Bi5V3O15 (P1) by r²SCAN+U → shear modulus 36 GPa, Young's modulus 89 GPa
LiAgSb (F-43m), (110)-oriented surface by r2SCAN meta-GGA → work function 4.55 eV
Li2BeSiS4 (P-42c), temperature: 300 by Boltzmann equation in PET-MAD, on a structure that the potential relaxed and DFT didn't → share of the lattice thermal conductivity that is tunnelling between modes at 300 K by the Boltzmann equation in a learned potential 1.52 %, share of the heat-carrying phonons' scattering that is by four-phonon collisions at 300 K by the Boltzmann equation in a learned potential 7.1 %, free path beyond which half of the heat is carried at 300 K by the Boltzmann equation in a learned potential 87.0 nm, lattice thermal conductivity along a at 300 K by the Boltzmann equation in a learned potential 15.65 W/(m K), lattice thermal conductivity along b at 300 K by the Boltzmann equation in a learned potential 15.65 W/(m K), lattice thermal conductivity along c at 300 K by the Boltzmann equation in a learned potential 16.57 W/(m K)
Ca2Rh3In (R-3m) by PBEsol with the coupling to phonons → Sommerfeld coefficient γ 11.29 mJ/(mol K²)
Sr2MgTeO6 (R-3) by r2SCAN meta-GGA → formation energy -2.55 eV per atom
NbSbO5 (Imma) by HSE06 hybrid DFT → magnetic moment 0.00 μB per atom
Sr3NdGe4O12 (P4/mmm) by r²SCAN+rVV10 → bulk modulus 193 GPa
PbZrO3 (Imma), (101)-oriented surface by r2SCAN meta-GGA → surface energy 0.78 J/m²
CuCo4InSe8 (F-43m), (111)-oriented surface, NM calculation by r2SCAN meta-GGA (remark: may be polar) → surface energy 0.83 J/m²
LiZnTaO4 (P4322) by r²SCANh → calculated least direct gap 4.98 eV, density 6.85 g/cm³
Li2Ti2CoIrSi2 (I-42d), temperature: 900, bands: hse06, carriers: holes, doping: 19 by r²SCAN's bands fitted to HSE06's (with spin-orbit coupling) → band gap of the bands used, in HSE06 with spin-orbit coupling 1.68 eV
GdCuO2 (Pnma) by r2SCAN meta-GGA → magnetic moment 0.00 μB per atom